Computed values

At the r2SCAN level, monoclinic Co2Mg3La4 [#10] shows an atomic volume of 27.4 A^3/atom.